DFT results

crystal & space group & case & method & remark & result \\
\hline
Mg2ZrSiO6 & R3, no. 146 & - & DFT-PBEsol & - & lowest optical phonon at the zone centre (negative if imaginary) 209.9 cm⁻¹; mean electronic relative permittivity 3.942; long-wavelength refractive index (mean over directions) 1.985; birefringence (extraordinary less ordinary index) -0.005 \\
C10H20MgO12 & P-1, no. 2 & - & rVV10 & - & lowest optical phonon at the zone centre (negative if imaginary) 52.59 cm⁻¹ \\
Ti5C6 & Cmmm, no. 65 & - & MACE-MPA-0 (machine-learned potential) & - & lowest optical phonon at the zone centre (negative if imaginary) -117.6 cm⁻¹ \\
Sc5Fe4Pd & P4/mmm, no. 123 & - & MACE-MPA-0 (machine-learned potential) & doubtful: it relaxed to a cell whose proportions differ from the given one's by over 8% & lowest optical phonon at the zone centre (negative if imaginary) 49.26 cm⁻¹ \\
B2 RuGa & Pm-3m, no. 221 & biaxially strained by -1.5% in the (001) plane & PET-OMAD-S (machine-learned potential) & - & lowest optical phonon at the zone centre (negative if imaginary) 226.1 cm⁻¹ \\
SnMgSSe & - & two-dimensional crystal, in-plane strain: +1.5%, biaxial & PET-OMat-S (machine-learned potential) & - & lowest optical phonon at the zone centre (negative if imaginary) 29.73 cm⁻¹ \\
MgZn5SiO8 & Immm, no. 71 & - & SevenNet-0 (machine-learned potential) & - & lowest optical phonon at the zone centre (negative if imaginary) 72.06 cm⁻¹ \\
Sc2FeAlC & P4/mmm, no. 123 & - & DFT-HSE06 & - & lowest optical phonon at the zone centre (negative if imaginary) 95.88 cm⁻¹ \\